transition-state theory on rev-vdW-DF2//r2SCAN+rVV10 predicts that the reaction HfCl4 → HfCl3* + Cl* at a full inhibitor layer of acetone (bound by acetone → C3H5O* + ½ H2; 4.7 per nm²), less one molecule per cell, on clean (110) facet of W (1.48 nm² periodic slab, gas held at 10 Pa) (remark: not checked against measurements; a lower path may exist; from a constrained structure, not a true saddle; no saddle was found; the product can fall back, so it assumes a further step that takes 1 s; with estimated vibrations) has a log10 of the site-normalized net reaction rate in s⁻¹ at 150 °C, with competing channels neglected of -8.0, a log10 of the site-normalized net reaction rate in s⁻¹ at 250 °C, with competing channels neglected of -9.2 and a log10 of the site-normalized net reaction rate in s⁻¹ at 350 °C, with competing channels neglected of -9.9.